La in place of Ti at the interface of Ti3SiC2(0001) on 4H-SiC(0001), 3.05×10¹⁴ per cm²
functional: hybrid DFT (HSE06)
remark: a lone dopant may differ; an idealized interface; the same calculation in r2SCAN failed its lab check on Si and Ge
segregation energy from bulk Ti3SiC2: 0.46 eV
Schottky barrier height change for electrons relative to the clean interface: 0.53 eV

I4/mcm Ta2Ni(211) on C2/c Ta2O5(110)
functional: r2SCAN+rVV10
remark: this method failed a lab check: work of separation
work of separation: 2.73 J m-2

C in place of Ge or Si at the interface of Ti5Si3(0001) on Si0.5Ge0.5(111), 1.88×10¹⁴ per cm²
functional: DFT (r2SCAN)
remark: another sort of site lies lower; a lone dopant may differ; an idealized interface; this method failed its lab check
n-type Schottky barrier ΦBn: 0.40 eV
barrier height for hole injection from the contact: 0.20 eV

cubic GeTe(100)/monoclinic Ga2O3(100) interface
functional: r2SCAN+rVV10
work of separation: 0.47 J m-2
shortest nearest-neighbor distance across the interface: 3.11 Å
interface dipole Δ: -0.62 eV

CaGeN2(001)/hexagonal GaN(11-20) interface
functional: r2SCAN+rVV10
work of separation: 3.30 J m-2
shortest nearest-neighbor distance across the interface: 1.88 Å
interface dipole Δ: -2.35 eV

CoSi2(110)/SrMoO4(001) interface
functional: r2SCAN+rVV10
shortest nearest-neighbor distance across the interface: 1.72 Å
interface dipole Δ: 1.30 eV

N_Si substitutional impurity at the Ti5Si3(0001)∥Si(111) interface, 1.95×10¹⁴ per cm²
functional: hybrid DFT (HSE06)
remark: another sort of site lies lower; a lone dopant may differ; an idealized interface; the same calculation in r2SCAN failed its lab check
n-type Schottky barrier ΦBn: 0.56 eV
barrier height for hole injection from the contact: 0.60 eV

Ta2N(10-10)/hexagonal YSi2(10-11) interface
functional: r2SCAN+rVV10
work of separation: 3.10 J m-2
shortest nearest-neighbor distance across the interface: 1.94 Å
contact potential: 0.16 eV

Rh(111)/t-HfO2(101) interface
functional: r2SCAN+rVV10
shortest nearest-neighbor distance across the interface: 2.07 Å
interface dipole Δ: 0.21 eV

β-Ga2O3/β-AlIn0.5Ga0.5O3 on β-AlIn0.5Ga0.5O3(001)
functional: a dielectric-dependent hybrid with spin–orbit coupling
conduction-band offset (β-AlIn0.5Ga0.5O3 minus β-Ga2O3): 0.215 eV
calculated energy gap of β-Ga2O3: 4.893 eV
calculated energy gap of β-AlIn0.5Ga0.5O3: 5.130 eV

Mo3Ga(110)/Ca3GeO(121) interface
functional: r2SCAN+rVV10
shortest nearest-neighbor distance across the interface: 2.37 Å
interface dipole Δ: 2.11 eV

GaN covered by amorphous Al0.6P0.4O1.38N0.35
functional: DFT (r2SCAN)
remark: a learned potential made the glass
dielectric film density: 2.523 g/cm3
insulator ε∞: 2.516

ZnSnP2(110) covered by cubic CdS(110)
functional: r2SCAN+rVV10 with dielectric-dependent hybrid r2SCAN band edges
remark: not checked against measurements
valence-band offset (CdS minus ZnSnP2): -1.29 eV
conduction-band offset (CdS minus ZnSnP2): -0.47 eV

amorphous SiO2/largely crystalline HfO2 with a layer of Be-Li oxide containing 75% Be and 25% Li
functional: r2SCAN with HSE06's opening
remark: a learned potential made the glass
calculated energy gap of the slab: 5.056 eV

TiAl on ZnO(10-10)
functional: r2SCAN with HSE06 band edges
remark: this method failed its lab check
electron Schottky barrier: -0.33 eV
hole Schottky barrier: 2.83 eV

CuAu3(110)/YScO3(001) interface
functional: r2SCAN+rVV10
shortest nearest-neighbor distance across the interface: 1.89 Å
interface dipole Δ: 0.26 eV

I-42d MgSiAs2(001) on I-42d ZnSnAs2(100)
functional: hybrid DFT (HSE06)
remark: not checked against measurements
valence-band offset (MgSiAs2 minus ZnSnAs2): -0.41 eV
conduction-band offset (MgSiAs2 minus ZnSnAs2): 0.68 eV

TaRh3 on Ge(100)
functional: DFT (r2SCAN)
interfacial energy: 0.54 J m-2

GaSb/AlxGa1−xSb (x = 0.625), coherently strained to (110)-oriented Al0.875Ga0.125Sb
functional: HSE06 with spin–orbit coupling
conduction-band offset (Al0.625Ga0.375Sb minus GaSb): 0.514 eV
valence-band offset (GaSb minus Al0.625Ga0.375Sb): 0.305 eV
calculated energy gap of GaSb: 0.460 eV
calculated energy gap of Al0.625Ga0.375Sb: 1.278 eV

La2Sb on GaAs(100)
functional: r2SCAN with HSE06 band edges
remark: this method failed its lab check
electron Schottky barrier: -0.17 eV
hole Schottky barrier: 1.39 eV

NbNi3 on α-Ga2O3(0001)
functional: r2SCAN with HSE06 band edges
remark: this method failed its lab check
electron Schottky barrier: 0.67 eV
hole Schottky barrier: 3.96 eV

TaN(10-11) (P-6m2)/Sn2S3(001) interface
functional: r2SCAN+rVV10
shortest nearest-neighbor distance across the interface: 2.32 Å
interface dipole Δ: -1.07 eV

monolayer SnSe stacked on monolayer BiBrTe
functional: r2SCAN+rVV10
interlayer binding energy: 17.05 meV/Å²
interfacial distance: 3.435 Å
interface dipole Δ: 0.016 eV

Hf2Pd on β-Ga2O3(010)
functional: DFT (r2SCAN)
interfacial energy: -1.44 J m-2

V(110) bonded to M′-fergusonite-type YTaO4(010)
functional: r2SCAN+rVV10
remark: this method failed a lab check: a work of adhesion's change between two substrates
work of separation: 2.06 J m-2
work of adhesion (limited to the metal's work of cohesion): 2.06 J m-2
θc: 107 °

Ni(111)/NiO(100) interface
functional: r2SCAN+rVV10 with HSE06 band edges
remark: this method failed a lab check: a barrier's change between two metals on one substrate
electron Schottky barrier: 2.46 eV
hole Schottky barrier: 2.16 eV

ScRe2 on AlGaN2(10-10)
functional: DFT (r2SCAN)
interfacial energy: 0.95 J m-2

SrSi6N8(010) covered by rhombohedral Al2O3(0001)
functional: r2SCAN+rVV10 with HSE06 band edges
valence-band offset (Al2O3 minus SrSi6N8): -1.29 eV
conduction-band offset (Al2O3 minus SrSi6N8): 2.47 eV

Zr(0001)/hexagonal Si3N4(10-10) interface
functional: r2SCAN+rVV10 with HSE06 band edges
remark: this method failed a lab check: a barrier's change between two metals on one substrate
electron Schottky barrier: 3.07 eV
hole Schottky barrier: 2.72 eV

SrZrN2(10-14)/Ge(110) interface
functional: r2SCAN+rVV10
work of separation: 1.14 J m-2
shortest nearest-neighbor distance across the interface: 1.97 Å
interface dipole Δ: -2.51 eV

Si(111)/Bi2O2Se(101) interface
functional: r2SCAN+rVV10
shortest nearest-neighbor distance across the interface: 1.66 Å

RbH(100) covered by PrScO3(101)
functional: r2SCAN+rVV10 with HSE06 band edges
remark: 4f levels left out
valence-band offset (PrScO3 minus RbH): -1.04 eV
conduction-band offset (PrScO3 minus RbH): 1.12 eV